Simulation summary

Within the RPA on formation and cohesion (on PBEsol's orbitals), Li<sub>2</sub>NiSi<sub>3</sub> in P6<sub>3</sub>/mmc, No. 194 is found to have an energy of formation from the elements within the RPA of -0.28 eV per atom.